Simulation summary

At the r2SCAN meta-GGA level, Cu4TeSe5 (I4/m) shows an E_form of 0.0 eV atom⁻¹.
At the HSE06 hybrid DFT level, trigonal MoCrGaC (P-3m1) (remark: doubtful: it includes the strain energy of another functional's geometry) shows an E_form of 0.1 eV atom⁻¹.
At the r2SCAN meta-GGA level, trigonal Nb2Co4Pt3 (P-3m1) (remark: doubtful) shows an E_form of -0.3 eV atom⁻¹.
At the DFT-LDA level, trigonal NaAlSe2 (P-3m1) shows an E_form of -1.0 eV atom⁻¹.
According to MACE-MPA-0 (machine-learned potential), WNi3 (P4/mmm) has an E_form of 0.0 eV atom⁻¹.
According to SG4, orthorhombic WNbRe2Te8 (Imm2) (remark: doubtful: it includes the strain energy of another functional's geometry) has an E_form of -0.1 eV atom⁻¹.
According to SCAN+rVV10, orthorhombic CO2 (Pnma) (orthorhombic Pna2_1 symmetry before relaxation) has an E_form of -1.4 eV atom⁻¹.
According to BEEF-vdW, triclinic Ca2MnN3 (P-1) (remark: doubtful: it includes the strain energy of another functional's geometry) has an E_form of -0.8 eV atom⁻¹.
According to SevenNet-l3i5 (machine-learned potential), LiLa2CuO2S2 (P-4m2) has an E_form of -2.3 eV atom⁻¹.
At the r2SCAN+rVV10 level, BaPbO2 (P4/mmm) shows an E_form of -2.0 eV atom⁻¹.
According to HSE06 hybrid DFT, tetragonal SrMgCr2O8 (I-4m2) has an E_form of -2.0 eV atom⁻¹.
At the AM05 level, tetragonal SrPdSe (I41md) (remark: doubtful: it includes the strain energy of another functional's geometry) shows an E_form of -1.2 eV atom⁻¹.
At the HSE06 hybrid DFT level, trigonal InAlPSb (P3m1) shows an E_form of -0.3 eV atom⁻¹.
According to DFT (PBEsol), MgCd2Sn2Se5 (R3m) (R3m order with 30% unlike pairs) has an E_form of -0.6 eV atom⁻¹.
At the DFT (PBEsol) level, KScIn2Br6 (R3) (R3 order with 80% unlike pairs) shows an E_form of -1.4 eV atom⁻¹.
At the r2SCAN meta-GGA level, orthorhombic Cu3In2Sb (Amm2) shows an E_form of 0.1 eV atom⁻¹.